{"compound": "amorphous Ta₂O₅ with 4.7 OH per 100 Å² of surface", "system": "reaction OH* + BuPO3H2 → O2P(OH)Bu* + H2O (BuPO3H2 = butylphosphonic acid), 1.27 nm² supercell, gas pressure 10 Pa", "method": "transition-state theory on optB88-vdW//r2SCAN+rVV10", "remark": "r2SCAN+rVV10 missed its lab check on sticking probabilities; a higher saddle may lie on the way; a lower path may exist; one patch of a glass that a learned potential made; the slab has a lower form; with estimated vibrations", "Arrhenius activation energy E_a with the adsorbed state as initial state, T = 250 °C [eV]": 0.16, "decadic logarithm of the rate coefficient in s⁻¹ for reaction out of the adsorbed state at 250 °C": 12.0, "log10(k_rev/s⁻¹) at 250 °C": 12.4, "log10 of the reaction probability at 250 °C": 0.0}
{"compound": "pristine Cu(111)", "system": "reaction HfCl4 → HfCl3* + Cl* at a full inhibitor layer of trichloro(propyl)silane (bound by Si(nPr)Cl3 → SiC3H7Cl2* + Cl*; 2.0 per nm²), less one molecule per cell,, 1.48 nm² supercell, gas pressure 10 Pa", "method": "transition-state theory on r2SCAN+rVV10", "remark": "not checked against measurements; with estimated vibrations", "Arrhenius activation energy E_a with the adsorbed state as initial state, T = 250 °C [eV]": 0.37, "log10 of the prefactor of the reaction from the adsorbed state in s⁻¹ at 250 °C": 13.1, "decadic logarithm of the rate coefficient in s⁻¹ for reaction out of the adsorbed state at 250 °C": 9.5, "log10(k_rev/s⁻¹) at 250 °C": 9.8, "log10 of the forward rate per site in s⁻¹ at 250 °C, ignoring the reverse reaction": 4.1}
{"compound": "amorphous TiO₂ with 4.1 OH per 100 Å² of surface", "system": "reaction O-H* + Ru(EtCp)2 → O-Ru(EtCp)* + EtCpH (Ru(EtCp)2 = bis(ethylcyclopentadienyl)ruthenium) at a full inhibitor layer of acetylacetone (enol) (bound by Hacac + OH* → C5H7O2* + H2O; 2.0 per nm²), 1.46 nm² supercell, gas pressure 10 Pa", "method": "transition-state theory on r2SCAN+rVV10", "remark": "not checked against measurements; from a constrained structure, not a true saddle; one patch of a glass that a learned potential made; with estimated vibrations", "Arrhenius activation energy E_a with the adsorbed state as initial state, T = 250 °C [eV]": 3.14, "log10 of the prefactor of the reaction from the adsorbed state in s⁻¹ at 250 °C": 12.7, "decadic logarithm of the rate coefficient in s⁻¹ for reaction out of the adsorbed state at 250 °C": -17.5, "log10(k_rev/s⁻¹) at 250 °C": 3.0, "log10 of the reaction probability at 250 °C": -26.0}
{"compound": "amorphous HfO₂ with 6.7 OH per 100 Å² of surface", "system": "reaction O-H* + Ru(EtCp)2 → O-Ru(EtCp)* + EtCpH (Ru(EtCp)2 = bis(ethylcyclopentadienyl)ruthenium) at a full inhibitor layer of (dimethylamino)trimethylsilane (bound by SiMe3(NMe2) + H* → SiC3H9* + C2H7N; 2.5 per nm²), less one molecule per cell,, 1.19 nm² supercell, gas pressure 10 Pa", "method": "transition-state theory on optB88-vdW//r2SCAN+rVV10", "remark": "not checked against measurements; from a constrained structure, not a true saddle; one patch of a glass that a learned potential made; with estimated vibrations", "Arrhenius activation energy E_a with the adsorbed state as initial state, T = 250 °C [eV]": 2.29, "decadic logarithm of the rate coefficient in s⁻¹ for reaction out of the adsorbed state at 250 °C": -9.6, "log10(k_rev/s⁻¹) at 250 °C": 8.8, "log10 of the reaction probability at 250 °C": -16.3}